Computed values

An O atom (in C7H12HfNO; bonded to H and Hf, and to La of the surface; accepting an H bond from O) of the adsorbed product of the step O-Hf(C5H5)(NMe2)2* + H2O → O-Hf(C5H5)(NMe2)(OH)* + HNMe2 (earlier: HfCp(NMe2)3 binds at O-H and loses NMe2 as HNMe2) on hydroxylated hexagonal La2O3(0001), with 10.0 OH per nm² (coverage 0.83 per nm²) was studied in r²SCAN ΔSCF on r²SCAN+rVV10 geometries (remark: its lab check passed, but had no case like this; one of several forms of this termination; the surface is metastable, as it has a lower form; the substrate's O line converged slowly; the product may have lower forms), where its initial-state part of the O 1s shift (relative to the substrate's own line) equals 1.53 eV.